Computed values

amorphous SiO₂ surface carrying 4.1 × 10¹⁴ OH/cm², gain peak (mostly the antisymmetric Si-O stretch of O bonded to two Si) in the infrared difference spectrum (after less before, reacting groups only, field normal to the surface, 20 cm-1 line width) of the step O-H* + SiMe3(OMe) → O-SiMe2(OMe)* + CH4, 1.5 nm² cell by r2SCAN+rVV10 (remark: such values missed their lab check in r2SCAN+rVV10; one small patch, and a learned potential made the glass; the product may have lower forms) → vibrational frequency in the harmonic approximation 1122 1/cm